DFT results

Formula	Case	Theory	Remark	Result
amorphous oxide of In and Ga in the atomic ratio 2:1	O atom (of a hydroxyl; neighbours Ga at 2.00 Å (which has 5 O), In at 2.30 Å (6 O), In at 2.50 Å (5 O); H at 0.970 Å; 0.97 Å from the defect) at interstitial H (charge -1; as a hydroxyl; nearest metals Ga at 2.4 Å, In at 2.7 Å, In at 2.8 Å, Ga at 2.8 Å and In at 3.0 Å)	r2SCAN	such values missed their lab check; a learned potential made the glass; it may ionize in a larger cell; metals trap two of the electrons, and in HSE06 such forms are almost never as stable as charge +1	¹⁷O quadrupole coupling C_Q (eQV_zz/h) -6.87 MHz; η (EFG) 0.27
amorphous 1:4:1 indium-gallium-zinc oxide	O atom (bonded to 1 In, 1 Ga and 1 Zn at 1.80 to 2.09 Å), quenched sample no. 7, free of defects	HSE06 on r2SCAN geometries	such values missed their lab check; a learned potential made the glass	¹⁷O quadrupole coupling C_Q (eQV_zz/h) -5.89 MHz
amorphous oxide of In and Zn in the atomic ratio 2:1	O atom (bonded to 3 In; 3.65 Å from the defect) at an O vacancy (charge 0; the missing O was bonded to 3 In; nearest metals In at 1.7 Å, In at 2.1 Å, In at 3.4 Å, In at 3.6 Å and In at 3.8 Å)	HSE06 on r2SCAN geometries	such values missed their lab check; a learned potential made the glass; it may ionize in a larger cell	¹⁷O quadrupole coupling C_Q (eQV_zz/h) 5.35 MHz
amorphous oxide of Ga and Zn in the atomic ratio 5:1	O atom (bonded to 2 Ga and 1 Zn; 3.21 Å from the defect) at an O vacancy (charge 0; the missing O was bonded to 3 Ga; nearest metals Ga at 1.5 Å, Ga at 1.6 Å, Ga at 2.8 Å, Ga at 3.1 Å and Ga at 3.7 Å)	r2SCAN	such values missed their lab check; a learned potential made the glass; the sign means little, as η is near 1	¹⁷O quadrupole coupling C_Q (eQV_zz/h) 5.25 MHz; η (EFG) 0.98
amorphous 1:1:2 indium-gallium-zinc oxide	O atom (bonded to 2 In and 2 Zn; 3.31 Å from the defect) at an O vacancy (charge +2; the missing O was bonded to 1 Ga and 3 Zn; nearest metals Zn at 1.7 Å, Zn at 2.4 Å, Ga at 2.4 Å, Zn at 3.0 Å and Ga at 3.3 Å)	HSE06 on r2SCAN geometries	such values missed their lab check; a learned potential made the glass; includes a lasting rearrangement of the glass; the sign means little, as η is near 1	¹⁷O quadrupole coupling C_Q (eQV_zz/h) 1.27 MHz
amorphous In-Ga-Zn oxide (In:Ga:Zn = 10:1:1)	O atom (bonded to 3 In and 1 Zn; 3.13 Å from the defect) at an O vacancy holding one H (charge +1; as H on metal; the missing O was bonded to 2 In and 1 Ga; nearest metals Ga at 2.0 Å, In at 2.3 Å, In at 2.7 Å, Zn at 3.7 Å and Ga at 3.8 Å)	HSE06 on r2SCAN geometries	such values missed their lab check; a learned potential made the glass; the sign means little, as η is near 1	¹⁷O quadrupole coupling C_Q (eQV_zz/h) -2.88 MHz
non-crystalline Ga2O3	O atom (neighbours Ga at 1.87 Å (which has 4 O), Ga at 1.88 Å (4 O), Ga at 1.91 Å (4 O); 2.2 Å from the defect) at an O vacancy holding one H (charge +1; as H on metal; the missing O was bonded to 3 Ga; nearest metals Ga at 2.0 Å, Ga at 2.0 Å, Ga at 2.2 Å, Ga at 3.1 Å and Ga at 3.3 Å)	HSE06 on r2SCAN geometries	such values missed their lab check; a learned potential made the glass	¹⁷O quadrupole coupling C_Q (eQV_zz/h) 7.29 MHz; η (EFG) 0.23
amorphous 3:2:1 indium-gallium-zinc oxide	O atom (bonded to 1 In and 2 Ga; 3.59 Å from the defect) at interstitial H (charge -1; as a hydroxyl; nearest metals Zn at 2.4 Å, Ga at 2.4 Å, Ga at 2.5 Å, Ga at 2.7 Å and In at 2.9 Å)	HSE06 on r2SCAN geometries	such values missed their lab check; a learned potential made the glass; metals trap two of the electrons, and in HSE06 such forms are almost never as stable as charge +1; includes a lasting rearrangement of the glass	¹⁷O quadrupole coupling C_Q (eQV_zz/h) 5.84 MHz